DFT results

1. As dangling bond with mixed Al/Ga/In back bonds (one of each) near the As-terminated In0.5Ga0.5As(001)/Al2O3 interface, 1.0 Å into the In0.5Ga0.5As from interface 2, the lower As-terminated (001) face of In0.5Ga0.5As against Al2O3, total charge 0, reaction: As• + H2S → As-SH + H: r2SCAN meta-GGA (remark: one path at one site in one model; the released atom ends up bonded, not free; an end point may not be fully relaxed; the path dips below its start; the path dips below its end; not checked against measurements) reaction energy ΔEr (EFS − EIS) 0.00 eV